DFT results

Compound	Case	Theory	Remark	Result
(0001) surface of ruthenium with every fcc hollow occupied by one hydrogen atom	surface Ru atom (bonded to 9 Ru, and to F of the adsorbate; level with the adsorbate-free surface's top heavy atom) beside reacted ClF3 (split into ClF2 (on Ru) and F (on Ru)), adsorbate coverage of 0.99 per nm²	r2SCAN ΔSCF on r2SCAN+rVV10 geometries	its lab check passed, but had no case like this; other products may be lower	Ru 3d5/2 binding energy (referenced to the Fermi level, calibrated to one measured line) 280.15 eV; binding energy offset of the ruthenium 3d5/2 photoemission peak from the substrate's own peak 0.15 eV; Ru 3d5/2 core-level shift excluding final-state screening, relative to the same line of the substrate 0.23 eV; final-state term of ΔE_B(Ru 3d5/2) relative to the substrate peak -0.08 eV
bare RuAl(110)	surface Ru atom (bonded to H, 6 Al and 4 Ru, and to Si of the adsorbate; 0.1 Å above the adsorbate-free surface's top heavy atom; one of 4 alike) beside reacted Si2H6 (split into 2 × SiH (on Ru) and 4 × H (on Ru)), coverage 1.00 per nm²	r2SCAN ΔSCF on r2SCAN+rVV10 geometries	its lab check passed, but had no case like this; its calibration, in a metal, may not carry over; other products may be lower	Ru 3d5/2 binding energy (referenced to the Fermi level, calibrated to one measured line) 279.04 eV